Simulation summary

When IrAg2CuAl4 (space group P3m1) is calculated with vdW-DF-cx, the computed energy band gap is 0.0 eV. When orthorhombic ZrHf2TaSi4 (space group #47) is calculated with r2SCAN, the density of electronic states g(E) within roughly 0.2 eV on either side of the Fermi level is 0.455 states/eV per atom.